Simulation summary

[RPBE] O at the Σ3 (112)[1-10] symmetric tilt grain boundary in fcc Al, 1.28 solute atoms per nm² (remark: the same calculation in r2SCAN missed its lab check): segregation energy at the most stable site, relative to the most stable site in bulk Al (negative = bound) = -0.14 eV